Simulation summary

crystal	symmetry	case	method	remark	result
MoSi2	I4/mmm	freestanding [100]-oriented nanowire, 1.06 nm in diameter,, 21 atoms per repeat, as Mo7Si14	PBEsol on rescaled r2SCAN geometries	not checked against measurements	energy ΔE above the bulk crystalline phase (T = 0 K) 0.846 eV per atom; effective surface energy γ_eff at 0 K (excess energy per nominal area) 2.69 J/m2
Al vacancy on Al/Au-terminated fluorite AuAl2(110)	-	ideal cut	PBEsol + transition-state theory with r2SCAN vibrations	the same calculation in r2SCAN missed its lab check on pure metals' adatoms; this ideal face wouldn't be stable in equilibrium	log10 of the surface-defect hopping diffusivity in cm²/s at 300 °C, parallel to [-110] -6.6; decimal logarithm of the thickness-weighted surface mass diffusivity δD in cm³/s at 100 °C, [-110] direction, in the stoichiometric crystal -27.5; decimal logarithm of the thickness-weighted surface mass diffusivity δD in cm³/s at 300 °C, [-110] direction, in the stoichiometric crystal -21.6; decimal logarithm of the thickness-weighted surface mass diffusivity δD in cm³/s at 400 °C, [-110] direction, in the stoichiometric crystal -19.9